{"compound": "Cd17Al2Si6O32", "space_group": "P-1", "method": "r2SCAN meta-GGA", "heat of formation [eV per atom]": -2.0}
{"compound": "Hg1 In2 Se4", "space_group": "Fd3̄m", "method": "r²SCANh", "heat of formation [eV per atom]": -0.6}
{"compound": "B4 Be2 Ir6 Na1 Sr2", "space_group": "Fddd", "method": "r2SCAN meta-GGA", "heat of formation [eV per atom]": -0.5}
{"compound": "Ir1 Zr3", "space_group": "Pm3̄n", "method": "r2SCAN meta-GGA", "heat of formation [eV per atom]": -0.5}
{"compound": "Sr6Ag3Te8", "space_group": "R-3m", "method": "r2SCAN meta-GGA", "heat of formation [eV per atom]": -1.4}
{"compound": "Br1 Sb1 Se1", "space_group": "P2₁/m", "method": "r²SCAN+D4", "heat of formation [eV per atom]": -0.5}
{"compound": "Br2 Cl1 La1", "space_group": "P2₁/m", "method": "r²SCAN+rVV10", "heat of formation [eV per atom]": -2.5}
{"compound": "monoclinic InGaO3", "space_group": "C2/m", "method": "r2SCAN meta-GGA", "heat of formation [eV per atom]": -2.0}
{"compound": "Sc2TaN3", "space_group": "Pnma", "method": "r2SCAN meta-GGA", "heat of formation [eV per atom]": -1.9}
{"compound": "O8 Te1 Zr3", "space_group": "Pc", "method": "r2SCAN meta-GGA", "heat of formation [eV per atom]": -3.0}
{"compound": "Bi4Cu2O4Te3", "space_group": "I4/mmm", "method": "HSE06 hybrid DFT", "heat of formation [eV per atom]": -0.7}
{"compound": "Tl2Hf2O5", "space_group": "P-1", "method": "r2SCAN meta-GGA", "heat of formation [eV per atom]": -2.7}
{"compound": "Bi4 K5 La1 Te10", "space_group": "I4₁/a", "method": "r²SCAN+rVV10", "heat of formation [eV per atom]": -0.9}
{"compound": "Mn2Co8Pt10B", "space_group": "R-3m", "method": "r2SCAN meta-GGA", "heat of formation [eV per atom]": -0.2}
{"compound": "Cr4 La3 N20 Th1 Y8", "space_group": "P422", "method": "r2SCAN meta-GGA", "heat of formation [eV per atom]": -1.5}
{"compound": "Au1 Bi2 Pt2 Te4", "space_group": "P3̄m1", "method": "r²SCAN+rVV10", "heat of formation [eV per atom]": -0.2}
{"compound": "Ca6 Co1 Li1 O24 Se8", "space_group": "I4̄", "method": "r²SCAN+U", "heat of formation [eV per atom]": -1.9}
{"compound": "Al2 N4 W1", "space_group": "I4̄", "method": "r²SCAN+rVV10", "heat of formation [eV per atom]": -1.0}
{"compound": "Pt3 Ta1", "space_group": "Pm3̄m", "method": "r2SCAN meta-GGA", "heat of formation [eV per atom]": -0.6}
{"compound": "In7 Pd16 Th6", "space_group": "Fm3̄m", "method": "r2SCAN meta-GGA", "heat of formation [eV per atom]": -0.7}
{"compound": "O6 Pb2 Sn1", "space_group": "P4₂/mnm", "method": "r2SCAN meta-GGA", "heat of formation [eV per atom]": -1.3}
{"compound": "F3 H2 N1 Zn2", "space_group": "C2", "method": "HSE06 hybrid DFT", "heat of formation [eV per atom]": -1.6}
{"compound": "B10 Cd1 Hf2 Nb2 O2 Ti2", "space_group": "P6̄m2", "method": "r2SCAN meta-GGA", "heat of formation [eV per atom]": -1.3}
{"compound": "Br1 Pr1 Rb2 Te2", "space_group": "P3̄m1", "method": "r²SCAN+rVV10", "heat of formation [eV per atom]": -1.8}
{"compound": "Ti3Al2C2", "space_group": "R-3m", "system": "no spin", "method": "r2SCAN meta-GGA", "heat of formation [eV per atom]": -0.7}
{"compound": "Ge6 N7", "space_group": "P6/m", "method": "r2SCAN meta-GGA", "heat of formation [eV per atom]": 0.0}
{"compound": "C6 Cl4 Sb2 Ta3 Ti6", "space_group": "C2/m", "method": "r2SCAN meta-GGA", "heat of formation [eV per atom]": -1.0}
{"compound": "C26 Sc6 Ti21", "space_group": "Fm3̄m", "method": "GGA-PBEsol", "heat of formation [eV per atom]": -0.8}
{"compound": "Zr2N2Te", "space_group": "Pnma", "method": "r²SCAN+rVV10", "heat of formation [eV per atom]": -1.4}
{"compound": "Li2Cu2Mg2PH4Br9", "space_group": "P1", "method": "r2SCAN meta-GGA", "heat of formation [eV per atom]": -1.0}
{"compound": "Ga4 Gd12 O23", "space_group": "Pm", "method": "r2SCAN meta-GGA", "heat of formation [eV per atom]": -3.3}
{"compound": "alpha-Y2Si2O7", "space_group": "P-1", "method": "PBE0", "heat of formation [eV per atom]": -3.4}